amorphous SiO2 with 4.1 OH per nm², band of the antisymmetric C-H stretch of CH3 bonded to C (2 modes per cell) at the reacting site after the step O-H* + O-Si(nPr)Cl2* → (O)2Si(nPr)Cl* + HCl (earlier: Si(nPr)Cl3 binds at O-H and loses Cl as HCl), 1.5 nm² cell | rev-vdW-DF2 (remark: one small patch, and a learned potential made the glass; the product may have lower forms) | mean internuclear distance r of the bonds taking part in the stretch: 1.102 Å
ferroelectric orthorhombic HfO2, defect pair of the oxygen self-interstitial and a zirconium dopant on a hafnium site (O_i–Zr_Hf), charge -1, spin 1/2, about C1 symmetry, nucleus: O with 3 Hf at 2.03 to 2.18 Å, 2.37 Å from the atom with the most spin | DD-PBE0 on HSE06 geometries (remark: this charge is never the stable one; the electron may be partly the host's own) | ¹⁷O Fermi contact term: -3.91 MHz | anisotropic ¹⁷O hyperfine coupling constant b (A∥ = a + 2b): -3.22 MHz | nuclear quadrupole coupling constant of ¹⁷O: 1.14 MHz | net spin within the atom's Voronoi cell: 0.017 electrons